DFT results

With DFT (PBEsol), we obtain for N at the C position in a sheet of C1 Nb2 S2 (dopant: N, 14.3%) a thickness between the outermost atoms of 5.639 Å, an average bond length at the dopant site (6 nearest neighbors) of 2.234 Å and a ΔA_atom/A_atom of 0.251 %.